- single Cu adatom at a close-packed step on Cu(100) with Si in every other edge site: transition-state theory on PBEsol with r2SCAN+rVV10's prefactor (remark: the same calculation in r2SCAN+rVV10 missed its lab check on barriers; the added element's arrangement is assumed; the prefactor is assumed, and may be tenfold off) rate per path of descending the step by exchange (25 °C) 1800 s⁻¹, rate per path of descending the step by exchange (100 °C) 130000 s⁻¹, rate per path of descending the step by exchange (250 °C) 1.8e+07 s⁻¹, rate per path of descending the step by exchange (400 °C) 2.8e+08 s⁻¹
- gas-phase dissociative ionization e⁻ + Sn(OMe)4 → Sn(OMe)3 + OCH3⁺ (rearranged) + 2 e⁻: PBE0-D3(BJ)//ωB97X-D3(BJ) (remark: not checked against measurements) thermochemical threshold energy at 0 K 10.20 eV
- AlAs (space group F-43m), intrinsic SF on (111): LDA on r2SCAN geometries fault energy 19.7 mJ/m²
- amorphous Si3N4 with 4.3 NH2 and 4.3 NH per nm², reaction Mo(MeCp)(CO)2(NO) → Mo(MeCp)(CO)(NO)* + CO (Mo(MeCp)(CO)2(NO) = dicarbonyl(methylcyclopentadienyl)(nitrosyl)molybdenum) at a full inhibitor layer of acetic acid (bound by AcOH + NH2* → C2H3O2* + NH3; 4.3 per nm²), less one molecule per cell,, 1.16 nm² cell: rev-vdW-DF2//r2SCAN+rVV10 (remark: not checked against measurements; its edge-sharing tetrahedra may be unusually reactive; one patch of a glass that a learned potential made; the slab has a lower form) transition-state energy (relative to the separated reactants) 1.17 eV, activation barrier (from the adsorbed state) 1.89 eV, shift of the transition-state energy by the inhibitor (inhibited less uninhibited surface, each at its best site) 0.64 eV, reaction energy (from the separated reactants to the adsorbed products) 0.72 eV, reaction energy (from the separated reactants to the separated products) 0.86 eV